DFT results

Pt3Ni2Au (space group P4/mmm) by PBEsol+SOC → calculated bandgap energy 0.00 eV
CoCa3C4 (space group C2/m, No. 12) by DFT-HSE06 → V/N 15.3 Å³ per atom
SrAg5Cd (space group I-4m2), on the lattice of SrAg5In by DFT-PBEsol → calculated bandgap energy 0.00 eV
LaAuGa6 (space group P4/mmm), -1% biaxial strain in the (100) plane by PET-OMat-S (machine-learned potential) → V/N 20.3 Å³ per atom
AgTlGeH6 (space group P312) by DFT-HSE06 → V/N 13.5 Å³ per atom
A15 PdTi3 by DFT-r2SCAN → density 6.482 g/cm³, average distance from each atom to its closest neighbor 2.595 Å, lattice parameter a 5.041 Å, average distance from the Pd site to its 12 nearest neighbors 2.818 Å; vs expt.: a = 5.055 Å (A15)
InBNP (space group R3m, No. 160), at 15 gigapascals by DFT-PBEsol → V/N 12.5 Å³ per atom
AlRh2Ta (space group Fm-3m, No. 225) by PBEsol+DMFT → largest paramagnetic-state d-shell local moment at long times 0.132 μ_B, highest instantaneous on-site magnetic moment of the d electrons 1.218 μ_B, quasiparticle mass enhancement 1/Z 1.116